Calculated properties

At the HSE06@PBE level, the gallium aluminum antimonide GaAl$_2$Sb$_3$ (space group P3m1) (at 2 GPa) shows a calculated energy band gap of 1.30 eV.
According to r²SCAN+rVV10, Fe$_2$SeTe (space group P4mm) (-3.6% biaxial strain in the (001) plane, other dimensions held) has a calculated energy band gap of 0.00 eV.
According to r2SCAN, the nickel platinum telluride NiPtTe$_2$ (space group P-3m1) has a calculated energy band gap of 0.00 eV.
At the HSE06@PBE level, GaAlNP (space group Pmc21) (+1.5% biaxial strain in the (001) plane) shows a calculated energy band gap of 0.93 eV.
At the HSE06@PBE level, WMo$_3$S$_5$Se$_3$ (space group Cm) (+1.5% biaxial strain in the (100) plane) shows a calculated energy band gap of 1.18 eV.
At the PBE0@PBE level, Sn$_2$Ge$_2$SeTe$_3$ (space group Pm) shows a calculated energy band gap of 1.33 eV.
At the HSE06@PBE level, a sheet of GeBi$_2$Te$_4$ (-1.6% biaxial strain in its plane) shows a calculated energy band gap of 0.95 eV.
According to r²SCAN+rVV10, the zirconium niobium nitride Zr$_3$Nb$_2$N$_5$ (space group R-3m) has a calculated energy band gap of 0.00 eV.